Q: What does rev-vdW-DF2//r2SCAN+rVV10 give for the reaction S(g) → S(surface) on (11-20) face of 4H-SiC, initially bare, after uptake of 0.9 S per square nanometre (1.07 nm² cell) (remark: r2SCAN+rVV10 missed its lab check on metals)?
A: The mean reaction energy (from zero up to this coverage) is -4.65 eV.

Task: estimate the harmonic transition-state theory on r2SCAN+rVV10//rev-vdW-DF2 result for the reaction Me-amd* → CH3NC(CH3)NCH2* + H* on Ni/Si-terminated NiSi(010) (axes b < a < c) (Me-amd: N,N'-dimethylacetamidinate) (remark: the same calculation in rev-vdW-DF2 missed its lab check on barriers; the barrier may be too low, as DFT didn't follow the whole path).
Answer: log10 of the forward rate constant in s⁻¹ (200 °C) 1.8, log10 of the forward rate constant in s⁻¹ (300 °C) 3.6, log10 of the forward rate constant in s⁻¹ (400 °C) 5.0 and log10 of the backward rate constant in s⁻¹ (300 °C, per site at unit coverages) -1.3

Q: What does DD-r2SCAN give for the Ge_Zr–Cl_O center in monoclinic ZrO2 (in its lowest form at each charge) (remark: not checked against measurements)?
A: The lowest principal value of the elastic dipole (positive if it expands the crystal) (charge +1, Fermi level at the valence band top) is -4.1 eV, the middle principal value of the elastic dipole (positive if it expands the crystal) (charge +1, Fermi level at the valence band top) is 5.8 eV and the highest principal value of the elastic dipole (positive if it expands the crystal) (charge +1, Fermi level at the valence band top) is 18.9 eV.

Q: What does BEEF-vdW on rev-vdW-DF2 geometries give for an ordered monolayer of the carboxylic acid C5H10O2 (R-COOH → RCOO* + ½ H2, R = butyl) on bare Ta(110) substrate (5.21 molecules per nm², 2 per cell) (remark: not checked against measurements; a carboxylate has bent over, and binds through its carbon too)?
A: The reaction energy per molecule (from the uncoated surface and the gas, negative if favourable) is -2.86 eV.